Calculated properties

Crystal	Case	Functional	Remark	Result
interstitial F in a-InGaZnO₄ cooled at a rate of 3 K ps⁻¹	fluoride site at q = -1, F–Zn bond lengths 2.06 and 2.08 Å, Fermi level at the CBM, referenced to ½F₂	hybrid DFT (HSE06)	a learned potential made the glass; not checked against measurements; one site in one model	defect formation energy, q = -1 -2.84 eV
α-cristobalite SiO2(101) with 4.9 single silanols per nm²	etch step (*NH)(*O)2SiF + HF(g) + H2O(g) → (*O)2SiF2···*NH2 + H2O(g) (HF adding across the Si-N back bond, with H2O as the proton's relay; NH in place of one of the site's O neighbours), 1.63 nm² cell	rev-vdW-DF2//r²SCAN+rVV10	not checked against measurements	total binding energy of the two co-adsorbed molecules before reaction (negative if bound) -1.15 eV; overall reaction energy, separated reactants to separated products -0.43 eV; reaction energy to the adsorbed products, referenced to the separated reactants, excluding desorption -0.88 eV; reaction energy of the product desorption step 0.45 eV